DFT results

DFT (r2SCAN) gives CdSnO3 (cadmium metastannate) (space group P2_1/m, No. 11) a mean Cd–neighbor distance (5 nearest neighbors) of 2.263 angstrom.
DFT (r2SCAN) gives Cd2Sn3O8 (space group C2/m) a mean Cd–neighbor distance (5 nearest neighbors) of 2.305 angstrom.